Simulation summary

We ran r2SCAN on CaPtGe3 (space group I4mm) and found that its bandwidth of hyperbolic dispersion is 0.00 eV and its mean ε2 over 800–2500 nm (interband only, no Drude term) is 35. When YZrTaN3 (space group P21/m) is calculated with r2SCAN, the incompressibility is 242 GPa. We ran r2SCAN on Co7Ga (space group Fm-3m) and found that its ⟨V_Bader⟩(Co) is 11.2 Å^3 and its ⟨V_Bader⟩(Ga) is 11.3 Å^3. We ran HSE06 on SrCa2VCl8 (space group P2/m) and found that its calculated minimum direct energy gap is 4.38 eV.